Computed values

With r²SCAN+rVV10, we obtain for monoclinic TiSnSSe$_{3}$ (Pm) a unit-cell parameter a of 6.065 Å, a unit cell dimension b of 3.633 Å, a lattice parameter c of 6.496 Å, a calculated density of 5.053 g/cm^3, an avg. NN distance r$_{NN}$ of 2.551 Å and a ∠(a, c) of the conventional cell of 90.98 deg.
When unstrained Nb2O5 (phase not stated) is measured, the density is 4.55 g/cm³. Calculations on orthorhombic Nb$_{2}$O$_{5}$ (niobium pentoxide) (Pmma) (+2% biaxial strain in the (001) plane) with r2SCAN yield a unit-cell parameter a of 7.513 Å, a unit cell dimension b of 3.915 Å, a lattice parameter c of 6.113 Å, a calculated density of 4.910 g/cm^3, an avg. NN distance r$_{NN}$ of 1.948 Å and a shortest O nearest-neighbour distance of 1.911 Å.